Relaxed structures from a DFT study of N on P's site at the In core of the 30° Shockley partial in InP (F-43m)

They can include metastable forms and reference structures, such as a clean host or a free molecule. Learned potentials proposed many of the starting structures, and made any amorphous part.

The defect in the perfect supercell (In288NP287, charge +2), relaxed in r2SCAN:
576
Lattice="21.7031 -20.4618 0 21.7031 20.4618 0 0 0 16.707" pbc="T T T"
P 21.696 -17.911 0
In 24.108 -17.056 0
P 16.882 -14.501 0
P 24.115 -14.496 0
In 19.292 -13.646 0.001
In 26.526 -13.641 0.001
P 12.06 -11.086 0.002
P 19.294 -11.086 0.002
P 26.532 -11.082 -0.001
In 14.47 -10.233 0.002
In 21.705 -10.232 0.001
In 28.944 -10.228 -0.002
P 14.471 -7.673 0.002
P 21.707 -7.673 0.002
In 9.645 -6.823 0.002
In 16.882 -6.82 0.004
In 24.119 -6.821 0.001
P 9.644 -4.263 0.002
P 16.884 -4.26 0.003
P 24.126 -4.262 0.002
In 4.812 -3.414 0.002
In 12.056 -3.41 0.002
In 19.296 -3.408 0.003
In 26.54 -3.413 0.003
P 4.818 -0.854 0
P 26.533 -0.854 0
P 12.056 -0.85 0.001
P 19.293 -0.848 0.003
In 7.23 0.001 0.001
In 14.468 0.004 0.002
In 21.706 0 0.003
P 7.233 2.561 0.001
P 14.467 2.564 0
P 21.704 2.559 0.001
P 28.942 2.553 0
P 36.172 2.551 -0.001
In 9.644 3.417 0
In 16.877 3.42 0.002
In 24.117 3.408 0.002
In 31.356 3.398 0.004
In 38.582 3.401 -0.001
P 9.648 5.978 -0.001
P 16.876 5.981 -0.001
P 24.116 5.968 0.001
P 31.353 5.958 0.003
In 19.29 6.824 0
In 26.528 6.817 0.003
In 33.763 6.816 0.002
P 19.289 9.383 -0.001
P 26.527 9.376 0.002
In 21.701 10.23 0.001
In 28.939 10.225 0.003
P 21.698 12.789 -0.001
P 28.938 12.785 0.002
In 16.867 13.649 0.001
In 24.11 13.638 0
P 24.101 16.198 -0.001
P 34.96 -4.258 2.001
In 20.496 -17.054 2.09
P 20.499 -14.495 2.09
P 27.731 -14.494 2.089
In 15.676 -13.647 2.089
In 22.91 -13.642 2.089
P 15.677 -11.087 2.09
P 22.914 -11.082 2.089
P 30.144 -11.081 2.089
In 10.853 -10.235 2.091
In 18.088 -10.233 2.091
In 25.326 -10.23 2.088
In 32.553 -10.222 2.09
P 10.852 -7.674 2.09
P 18.09 -7.672 2.091
P 25.33 -7.67 2.088
P 32.558 -7.667 2.082
In 13.264 -6.821 2.091
In 20.501 -6.82 2.091
In 27.742 -6.818 2.087
In 34.972 -6.811 2.084
P 6.022 -4.265 2.089
P 13.264 -4.261 2.09
P 20.505 -4.26 2.091
P 27.78 -4.26 2.073
In 8.434 -3.412 2.09
In 15.676 -3.409 2.092
In 22.919 -3.411 2.091
In 30.209 -3.418 2.052
In 37.37 -3.421 2.082
P 1.194 -0.856 2.086
P 8.437 -0.852 2.089
P 22.915 -0.852 2.09
P 30.159 -0.862 2.077
P 37.373 -0.858 2.082
P 15.675 -0.849 2.09
In 32.584 -0.059 2.054
In 3.607 -0.005 2.088
In 10.848 0.003 2.089
In 18.086 0.005 2.092
In 25.327 -0.003 2.09
In 39.779 -0.003 2.09
P 32.57 2.513 2.074
P 3.613 2.555 2.088
P 10.85 2.563 2.088
P 18.084 2.565 2.09
P 25.324 2.557 2.09
P 39.789 2.556 2.089
In 6.024 3.409 2.09
In 13.261 3.419 2.088
In 20.497 3.412 2.091
In 27.737 3.404 2.09
In 34.967 3.4 2.088
P 13.26 5.98 2.085
P 20.496 5.971 2.089
P 27.735 5.964 2.091
P 34.968 5.96 2.088
In 8.439 6.822 2.089
In 22.909 6.819 2.09
In 30.148 6.811 2.092
In 15.665 6.851 2.079
P 15.655 9.417 2.063
P 22.907 9.379 2.089
P 30.146 9.372 2.091
In 18.077 10.236 2.084
In 25.32 10.228 2.091
P 18.077 12.794 2.083
P 25.317 12.788 2.089
In 20.488 13.644 2.084
In 27.73 13.636 2.091
P 20.455 16.203 2.064
In 22.876 17.047 2.079
In 33.773 -3.419 4.133
P 21.702 -17.905 4.178
In 24.113 -17.054 4.178
P 16.883 -14.494 4.178
P 24.115 -14.494 4.178
In 19.294 -13.641 4.178
In 26.526 -13.643 4.178
P 12.06 -11.088 4.178
P 19.296 -11.082 4.179
P 26.528 -11.083 4.178
In 14.471 -10.234 4.179
In 21.707 -10.23 4.178
In 28.938 -10.232 4.178
P 14.472 -7.673 4.178
P 21.71 -7.67 4.178
P 28.942 -7.674 4.176
In 9.644 -6.824 4.179
In 16.883 -6.82 4.18
In 24.123 -6.82 4.177
In 31.354 -6.827 4.173
P 9.641 -4.263 4.179
P 16.886 -4.26 4.18
P 24.14 -4.26 4.173
P 31.364 -4.268 4.169
P 38.574 -4.261 4.173
In 4.807 -3.415 4.175
In 12.054 -3.41 4.179
In 19.299 -3.407 4.182
In 26.56 -3.415 4.166
P 4.815 -0.855 4.176
P 12.055 -0.85 4.177
P 26.541 -0.856 4.174
P 33.772 -0.863 4.17
P 40.991 -0.853 4.176
P 19.294 -0.847 4.18
In 7.228 -0.003 4.178
In 14.466 0.004 4.178
In 21.708 0 4.18
In 28.955 -0.012 4.171
In 36.179 -0.004 4.173
P 28.948 2.548 4.174
P 7.231 2.557 4.178
P 14.465 2.565 4.176
P 21.705 2.56 4.179
P 36.176 2.555 4.176
In 9.642 3.41 4.178
In 16.875 3.424 4.175
In 24.118 3.407 4.18
In 31.365 3.381 4.167
In 38.585 3.409 4.178
P 31.358 5.946 4.174
P 9.644 5.969 4.177
P 16.87 5.986 4.169
P 24.115 5.967 4.179
In 12.054 6.824 4.177
In 19.286 6.825 4.176
In 26.529 6.815 4.18
In 33.764 6.813 4.178
P 12.055 9.382 4.176
P 19.284 9.384 4.173
P 26.526 9.376 4.179
In 14.464 10.239 4.173
In 21.697 10.233 4.175
In 28.939 10.222 4.182
P 14.463 12.797 4.175
P 21.695 12.793 4.173
P 28.936 12.784 4.18
In 16.875 13.643 4.175
In 24.107 13.64 4.176
P 24.094 16.2 4.169
In 19.281 17.05 4.174
In 21.698 20.46 4.177
In 20.497 -17.052 6.267
P 20.499 -14.493 6.267
P 27.731 -14.494 6.267
In 15.677 -13.643 6.268
In 22.91 -13.642 6.267
P 15.679 -11.083 6.267
P 22.912 -11.082 6.267
P 30.143 -11.083 6.266
In 18.09 -10.23 6.268
In 25.323 -10.231 6.267
P 10.852 -7.676 6.266
P 18.092 -7.67 6.268
P 25.327 -7.672 6.266
P 32.555 -7.673 6.264
In 13.264 -6.822 6.267
In 20.504 -6.818 6.267
In 27.739 -6.823 6.266
In 34.963 -6.814 6.265
P 6.014 -4.264 6.267
P 13.263 -4.262 6.266
P 20.515 -4.258 6.267
P 27.751 -4.265 6.266
P 34.958 -4.256 6.264
In 8.429 -3.413 6.267
In 15.675 -3.408 6.268
In 22.933 -3.412 6.267
In 30.163 -3.416 6.265
In 37.369 -3.411 6.263
P 1.2 -0.853 6.266
P 8.434 -0.853 6.267
P 22.92 -0.852 6.266
P 30.155 -0.859 6.265
P 37.379 -0.853 6.265
P 15.673 -0.847 6.267
In 3.612 -0.003 6.267
In 10.846 -0.001 6.267
In 18.084 0.009 6.268
In 25.334 -0.007 6.267
In 32.567 -0.017 6.266
In 39.788 -0.001 6.266
P 32.565 2.543 6.266
P 3.615 2.557 6.266
P 10.848 2.559 6.266
P 18.08 2.571 6.266
P 25.329 2.553 6.266
P 39.79 2.558 6.266
In 6.026 3.408 6.268
In 13.259 3.413 6.266
In 20.495 3.413 6.266
In 27.743 3.399 6.266
In 34.972 3.404 6.267
P 13.259 5.973 6.265
P 20.492 5.973 6.265
P 27.737 5.96 6.266
P 34.97 5.964 6.266
In 8.438 6.82 6.266
In 15.67 6.828 6.266
In 22.905 6.821 6.266
In 30.154 6.799 6.267
P 15.668 9.387 6.264
P 22.903 9.382 6.265
P 30.148 9.363 6.267
In 10.851 10.231 6.266
In 18.08 10.233 6.265
In 25.316 10.229 6.266
In 32.556 10.225 6.267
P 18.081 12.792 6.263
P 25.314 12.79 6.266
In 20.491 13.642 6.265
In 27.727 13.638 6.267
P 20.487 16.201 6.265
In 22.899 17.049 6.266
P 21.702 -17.905 8.355
In 24.113 -17.054 8.355
P 16.883 -14.494 8.356
P 24.115 -14.494 8.355
In 19.294 -13.642 8.356
In 26.526 -13.643 8.356
P 12.06 -11.088 8.355
P 19.296 -11.082 8.356
P 26.527 -11.084 8.355
In 14.471 -10.234 8.357
In 21.707 -10.23 8.356
In 28.938 -10.232 8.355
P 14.472 -7.674 8.355
P 21.71 -7.67 8.356
P 28.942 -7.674 8.354
In 9.644 -6.823 8.355
In 16.883 -6.82 8.357
In 24.123 -6.82 8.356
In 31.354 -6.826 8.357
P 9.641 -4.263 8.354
P 16.886 -4.26 8.355
P 24.141 -4.26 8.36
P 31.363 -4.268 8.36
P 38.574 -4.262 8.352
In 4.807 -3.415 8.359
In 12.054 -3.41 8.355
In 19.299 -3.407 8.353
In 26.56 -3.415 8.366
In 33.772 -3.419 8.395
P 4.815 -0.855 8.356
P 12.055 -0.85 8.355
P 26.54 -0.856 8.358
P 33.772 -0.863 8.361
P 40.991 -0.853 8.354
P 19.294 -0.847 8.354
In 7.228 -0.003 8.357
In 14.466 0.004 8.356
In 21.708 0 8.354
In 28.954 -0.012 8.36
In 36.179 -0.004 8.358
P 28.947 2.547 8.358
P 7.231 2.557 8.356
P 14.465 2.564 8.356
P 21.704 2.56 8.353
P 36.176 2.555 8.355
In 9.642 3.41 8.356
In 16.875 3.423 8.359
In 24.118 3.407 8.352
In 31.365 3.381 8.366
In 38.585 3.409 8.355
P 31.358 5.945 8.36
P 9.644 5.969 8.355
P 16.87 5.986 8.362
P 24.115 5.968 8.352
In 12.054 6.824 8.355
In 19.286 6.824 8.356
In 26.528 6.815 8.353
In 33.764 6.813 8.356
P 12.055 9.382 8.354
P 19.284 9.384 8.356
P 26.526 9.376 8.352
In 14.464 10.238 8.357
In 21.697 10.232 8.356
In 28.939 10.223 8.353
P 14.464 12.796 8.353
P 21.695 12.793 8.356
P 28.936 12.784 8.354
In 16.875 13.642 8.352
In 24.107 13.64 8.356
P 24.094 16.2 8.363
In 19.282 17.05 8.357
In 21.698 20.46 8.355
In 20.496 -17.054 10.444
P 20.499 -14.495 10.444
P 27.731 -14.494 10.444
In 15.676 -13.648 10.446
In 22.91 -13.642 10.444
P 15.677 -11.087 10.445
P 22.914 -11.082 10.444
P 30.144 -11.081 10.443
In 10.853 -10.235 10.443
In 18.088 -10.233 10.446
In 25.326 -10.23 10.445
In 32.553 -10.223 10.441
P 10.852 -7.674 10.443
P 18.09 -7.673 10.445
P 25.33 -7.67 10.444
P 32.559 -7.667 10.447
In 13.264 -6.821 10.444
In 20.501 -6.82 10.444
In 27.741 -6.818 10.444
In 34.972 -6.812 10.445
P 6.022 -4.265 10.444
P 13.264 -4.261 10.442
P 20.505 -4.26 10.443
In 8.434 -3.412 10.444
In 15.676 -3.409 10.444
In 22.918 -3.411 10.442
In 37.371 -3.421 10.444
P 1.194 -0.856 10.446
P 8.437 -0.852 10.444
P 22.914 -0.851 10.442
P 37.374 -0.858 10.447
P 15.675 -0.849 10.443
In 3.607 -0.005 10.446
In 10.848 0.002 10.444
In 18.086 0.004 10.444
In 25.327 -0.003 10.443
In 39.78 -0.004 10.441
P 3.612 2.555 10.445
P 10.85 2.563 10.444
P 18.084 2.565 10.443
P 25.323 2.557 10.442
P 39.789 2.556 10.443
In 6.024 3.408 10.445
In 13.26 3.419 10.445
In 20.497 3.411 10.442
In 27.736 3.404 10.443
In 34.967 3.4 10.445
P 13.26 5.98 10.446
P 20.496 5.971 10.442
P 27.735 5.964 10.442
P 34.968 5.96 10.444
In 8.439 6.822 10.444
In 22.908 6.819 10.442
In 30.148 6.811 10.442
P 22.907 9.379 10.441
P 30.146 9.372 10.442
In 18.077 10.236 10.445
In 25.32 10.228 10.442
P 18.078 12.794 10.442
P 25.317 12.788 10.442
In 20.488 13.644 10.446
In 27.73 13.636 10.444
P 27.78 -4.26 10.458
P 34.962 -4.26 10.525
In 30.209 -3.418 10.478
P 30.158 -0.862 10.453
In 32.583 -0.059 10.478
P 32.569 2.513 10.458
In 15.665 6.849 10.453
P 15.656 9.415 10.465
P 20.455 16.203 10.466
In 22.877 17.047 10.454
P 21.696 -17.911 12.533
In 24.108 -17.056 12.533
P 16.882 -14.501 12.534
P 24.115 -14.496 12.532
In 19.291 -13.646 12.534
In 26.526 -13.642 12.534
P 12.059 -11.086 12.531
P 19.294 -11.086 12.533
P 26.532 -11.082 12.533
In 14.47 -10.233 12.533
In 21.705 -10.233 12.533
In 28.943 -10.229 12.534
P 14.471 -7.673 12.532
P 21.707 -7.673 12.532
P 28.944 -7.671 12.532
In 9.645 -6.823 12.532
In 16.882 -6.82 12.534
In 24.119 -6.821 12.532
In 31.351 -6.815 12.539
P 9.643 -4.263 12.532
P 16.884 -4.26 12.532
P 24.126 -4.262 12.53
In 4.813 -3.414 12.533
In 12.056 -3.41 12.532
In 19.296 -3.408 12.532
In 26.539 -3.413 12.53
P 4.818 -0.854 12.532
P 26.532 -0.854 12.531
P 40.976 -0.86 12.532
P 12.056 -0.85 12.531
P 19.293 -0.848 12.532
In 7.23 0 12.533
In 14.468 0.004 12.532
In 21.706 0 12.531
In 28.945 -0.006 12.537
In 36.167 -0.006 12.539
In 43.39 -0.009 12.535
P 7.233 2.561 12.533
P 14.467 2.564 12.532
P 21.704 2.559 12.531
P 28.942 2.554 12.531
P 36.173 2.55 12.533
In 9.644 3.417 12.533
In 16.877 3.42 12.532
In 24.116 3.408 12.531
In 31.355 3.398 12.53
In 38.583 3.401 12.534
P 9.648 5.978 12.532
P 16.876 5.981 12.532
P 24.115 5.968 12.53
P 31.353 5.958 12.531
In 12.057 6.837 12.534
In 19.29 6.824 12.532
In 26.528 6.817 12.531
In 33.762 6.816 12.532
P 12.057 9.399 12.532
P 19.289 9.383 12.53
P 26.527 9.376 12.53
In 21.701 10.23 12.53
In 28.939 10.225 12.532
P 21.698 12.789 12.531
P 28.937 12.785 12.532
In 16.867 13.648 12.524
In 24.11 13.638 12.532
P 24.102 16.198 12.533
P 31.438 -4.263 12.577
P 38.494 -4.261 12.577
P 33.791 -0.935 12.577
In 14.45 10.295 12.558
P 14.438 12.871 12.577
In 19.223 17.045 12.559
In 33.908 -3.515 12.777
In 20.477 -17.075 14.62
P 20.491 -14.511 14.62
P 27.743 -14.481 14.62
In 22.902 -13.651 14.62
In 15.676 -13.645 14.621
P 15.677 -11.085 14.621
P 22.909 -11.09 14.62
P 30.174 -11.049 14.619
In 10.853 -10.234 14.621
In 18.088 -10.232 14.622
In 25.32 -10.235 14.62
In 32.588 -10.167 14.619
P 10.852 -7.674 14.62
P 18.089 -7.672 14.621
P 25.324 -7.675 14.62
P 32.612 -7.592 14.618
In 13.264 -6.821 14.621
In 20.501 -6.82 14.621
In 27.735 -6.822 14.619
In 34.964 -6.508 14.616
P 6.022 -4.264 14.62
P 13.264 -4.261 14.62
P 20.504 -4.26 14.621
P 27.742 -4.264 14.619
N 34.965 -4.261 14.614
In 37.081 -3.514 14.616
In 8.435 -3.412 14.621
In 15.676 -3.409 14.622
In 22.918 -3.411 14.62
In 30.154 -3.422 14.618
P 1.198 -0.854 14.619
P 8.437 -0.852 14.62
P 22.912 -0.851 14.62
P 30.154 -0.86 14.619
P 37.321 -0.934 14.618
P 15.675 -0.849 14.62
In 39.74 -0.055 14.619
In 3.611 -0.001 14.62
In 10.849 0.002 14.62
In 18.086 0.005 14.621
In 25.325 -0.003 14.62
In 32.569 -0.007 14.62
P 32.56 2.549 14.62
P 39.768 2.517 14.62
P 3.618 2.56 14.62
P 10.85 2.563 14.62
P 18.084 2.565 14.62
P 25.323 2.557 14.619
In 6.03 3.418 14.621
In 13.261 3.418 14.62
In 20.497 3.411 14.62
In 27.735 3.406 14.62
In 34.968 3.406 14.62
P 13.262 5.978 14.619
P 20.497 5.971 14.619
P 27.734 5.966 14.62
P 34.968 5.965 14.62
In 8.452 6.847 14.62
In 15.669 6.839 14.62
In 22.909 6.819 14.62
In 30.147 6.811 14.621
P 15.67 9.401 14.618
P 22.908 9.379 14.619
P 30.146 9.372 14.62
In 18.085 10.24 14.618
In 25.32 10.227 14.62
P 18.075 12.796 14.616
P 25.318 12.787 14.619
In 20.487 13.637 14.619
In 27.73 13.637 14.621
P 20.475 16.196 14.618
In 22.89 17.049 14.62
In 33.908 -3.515 16.452
P 28.944 -7.67 16.705
In 31.352 -6.815 16.697
P 31.437 -4.263 16.659
P 38.494 -4.261 16.656
P 33.79 -0.935 16.661
P 40.976 -0.86 16.705
In 28.945 -0.006 16.702
In 36.167 -0.005 16.698
In 43.39 -0.009 16.705
In 12.057 6.838 16.705
P 12.057 9.4 16.705
In 14.449 10.297 16.677
P 14.436 12.872 16.657
In 19.222 17.046 16.678
